Calculated properties

LAK + Landauer transport gives interstitial carbon at the asymmetric Σ27 grain boundary (1 -4 1)/(-11 -4 5) in body-centred cubic molybdenum (35.4° misorientation) (site at rank 50 of 67 in descending stability according to a machine-learned interatomic potential, solute atoms per area 0.79 nm⁻²) (remark: the same calculation in r2SCAN missed its lab check on pure metals' clean boundaries) a solute-induced increase in specific grain boundary resistance of 0.072 fΩ m², an areal resistance of 1.07 fΩ m², a mean electron reflectance with the (1 -4 1) grain as the incident side of 56.1 %, a mean electron reflectance with the (-11 -4 5) grain as the incident side of 55.2 % and an area-normalized Landauer conductance of 0.5212 ×10¹⁵ S/m².
transition-state theory on rev-vdW-DF2//r²SCAN+rVV10 gives the reaction [C6H5N]H* + Mo(NtBu)2(NMe2)2 → [C6H5N]Mo(NtBu)2(NMe2)* + HNMe2 (Mo(NtBu)2(NMe2)2 = bis(tert-butylimido)bis(dimethylamido)molybdenum) at a full inhibitor layer of aniline (bound by aniline + OH* → C6H6N* + H2O; 4.5 per nm²), less one molecule per cell, on amorphous Al2O3 with 7.2 OH per nm² (1.11 nm² cell, gas at 10 Pa) (remark: not checked against measurements; crowded by its periodic images; one patch of a glass that a learned potential made; the slab has a lower form; with estimated vibrations) an Ea(from adsorbed state, 250 °C) in the Arrhenius rate law of 2.86 eV and a lg(k/s⁻¹) for the reaction starting from the adsorbed state, 250 °C of -17.4.
r2SCAN predicts that a Zn atom (bonded to 4 O; 3.93 Å from the defect) at an O vacancy holding two H (charge 0; as two H on metals; the missing O was bonded to 2 In, 1 Ga and 1 Zn; nearest metals Zn at 2.0 Å, Ga at 2.4 Å, In at 2.5 Å, In at 2.5 Å and Ga at 3.3 Å) in reduced-density amorphous InGaZnO4 (ρ = 4.75 g cm⁻³) (remark: such values missed their lab check; a learned potential made the glass; the sign means little, as η is near 1) has a ⁶⁷Zn quadrupole coupling constant (C_Q) of -5.6 MHz and a quadrupole asymmetry parameter η of 0.93.
r²SCAN+rVV10 predicts that MeSO3H adsorbed on amorphous Si3N4 with 4.3 NH2 and 4.3 NH per nm² (adsorbed without dissociation, 0.86/nm²) (remark: one small patch, and a learned potential made the glass; the surface is metastable, as it has a lower form; at best metastable, as a reacted form is lower in r2SCAN+rVV10) has a d_min(H···O) for N-H···O hydrogen bonds donated by the surface of 2.08 Å and a largest S-C bond length change upon adsorption of -0.016 Å.
PBEsol on r²SCAN+rVV10 geometries gives a shorted MIM capacitor with a wurtzite Al0.67Sc0.33N(0001) dielectric and Al(111) electrodes (8 cation planes thick, ordered alloy with zigzag chains of the rarer cation, fcc Al strained to fit the film, abrupt single-domain model, with 2/3 N added for each outermost cation at its top interface, polarized away from the top interface) (remark: not checked against measurements; an electrode reconstructed; an electrode reconstructed in the reference capacitor; includes any change in the interface's reconstruction) an uncorrected N incorporation energy at the stoichiometric interface, referenced to N2 at 0 K of -2.27 eV per N added.
transition-state theory on optB88-vdW//r²SCAN+rVV10 gives the reaction [C6H5S]* + Ru(tmm)(CO)3 → [C6H5S]Ru(tmm)(CO)2* + CO (Ru(tmm)(CO)3 = tricarbonyl(trimethylenemethane)ruthenium) at a full inhibitor layer of benzenethiol (bound by PhSH → C6H5S* + ½ H2; 2.8 per nm²), less one molecule per cell, on bare TiN(100) (1.78 nm² cell, gas at 10 Pa) (remark: not checked against measurements; an unconfirmed saddle; its electronic state is in doubt; with estimated vibrations) a lg(k/s⁻¹) for the reaction starting from the adsorbed state, 250 °C of -2.5.
r²SCAN-D4//ωB97X-D3(BJ) predicts that gaseous MoI5⁺ (triplet, rearranged, cation of: molybdenum pentaiodide) (remark: the singlet is spin-contaminated, so the true gap is probably about twice this; a ground state's spin is unsure) has a ΔE_elec(singlet − triplet) of 0.05 eV.
r2SCAN gives oxygen interstitial (O_i) in a-In-Ga-Zn-O with In:Ga:Zn = 1:1:2 (local structure when q = 0: peroxide unit, O–Ga/O–Zn = 1.96/2.06 Å for one O and 1.88/1.93 Å for the other) (remark: a learned potential made the glass; not checked against measurements, and a related check on crystals missed; the RPA puts such levels lower in energy; one site in one model) an Ec − ε(-2/0) of 1.21 eV.
scalar-relativistic PBE0 predicts that a two-atom system of uncharged Cr and Pd in free space (most stable electronic state found, E = 0 for the dissociated atoms) (remark: not checked against measurements) has an interaction energy at a separation of 0.25 Å of 11220.3 eV, an interaction energy at a separation of 0.3 Å of 7263.5 eV, an interaction energy at a separation of 0.35 Å of 4875.1 eV, an interaction energy at a separation of 0.4 Å of 3401.1 eV, an interaction energy at a separation of 0.45 Å of 2439.1 eV and an interaction energy at a separation of 0.5 Å of 1796.5 eV.
RPBE+D4 gives self-diffusion in the ruthenium crystal lattice (remark: the same calculation in r2SCAN missed its lab check) a diffusion activation energy Q, including any defect formation of 5.71 eV.
r²SCAN+rVV10//rev-vdW-DF2 predicts that solid Sn(C7H15N2O)2 (C7H15N2O has SMILES CN(C)C([O-])=NC(C)(C)C) (molecular solid, space group: P-1, formula units per primitive cell: 2) (remark: the same calculation in rev-vdW-DF2 missed its lab check on differences between like compounds; melting and decomposition are ignored) has a log10 VP (Pa, 25 °C) of -4.4, a log10 VP (Pa, 75 °C) of -1.2, a log10 VP (Pa, 125 °C) of 1.1, a log10 VP (Pa, 175 °C) of 3.0 and a T_subl at p_sat = 1 Torr of 424 K.
optB88-vdW//r²SCAN+rVV10 gives the reaction O-H* + Ru(EtCp)2 → O-Ru(EtCp)* + EtCpH (Ru(EtCp)2 = bis(ethylcyclopentadienyl)ruthenium) at a full inhibitor layer of butyltrihydroxysilane (bound by Si(nBu)(OH)3 → SiC4H11O3* + H*; 2.8 per nm²) on methylated a-SiO2 representing SiOCH, with surface densities of 2.8 nm⁻² for Si-CH3 and 1.4 nm⁻² for OH (cell footprint 1.45 nm²) (remark: not checked against measurements; one patch of a glass that a learned potential made; the slab may have a lower form) an adsorbed-product state energy with respect to the isolated reactants of 1.42 eV and a ΔE, separated reactants → separated products of 2.58 eV.
HSE06 (partly with r²SCAN force constants) + T-matrix and Boltzmann transport predicts that Cd on C's site in 3C-SiC (F-43m) (charge +4, no free-carrier scattering, 1e20 defects/cm³) (remark: the same calculation in r2SCAN missed its lab check on dopants that give free carriers; the defect's scattering is probably a little low; from a small supercell, whose images affect the defect strongly; rough, as an atom is too loosely held to be harmonic) has a κph at T = 200 K of 225 W/mK, a κph at T = 400 K of 152 W/mK and a κph at T = 600 K of 115 W/mK.
ωB97X-D3(BJ) gives the reactant complex of the gas-phase abstraction Ir(acac)(CO)2 + NH2 → Ir(CH3C(O)CHC(CH2)O)(CO)2 + NH3 (doublet; acac: acetylacetonate) an entropy relative to the separated reactants at 298 K and 1 bar of -100.6 J/(mol K), a net Hirshfeld charge on the first reactant moiety of 0.02 e and an excess of spin-up over spin-down electrons on the first reactant's atoms of 0.03.
RPBE//rev-vdW-DF2 gives IrF4 (Fdd2) (remark: open d shells are described poorly without a U; only collinear orders in a small cell were searched) a total magnetization per formula unit of 1 μ_B and a site magnetic moment (max.) of 0.65 μ_B.
unimolecular rate theory on PBE0-D3(BJ) gives gaseous WOI (10 Pa in 100 Pa of N2) (remark: the same calculation in ωB97M-V missed its lab check on main-group rates; spin-orbit coupling is treated only roughly; a ground state's spin is unsure) a decadic logarithm of the maximum total rate coefficient for single-step unimolecular decomposition in s⁻¹ at 100 °C of -35.5, a decadic logarithm of the maximum total rate coefficient for single-step unimolecular decomposition in s⁻¹ at 200 °C of -26.0, a decadic logarithm of the maximum total rate coefficient for single-step unimolecular decomposition in s⁻¹ at 300 °C of -19.9 and a decadic logarithm of the maximum total rate coefficient for single-step unimolecular decomposition in s⁻¹ at 400 °C of -15.6.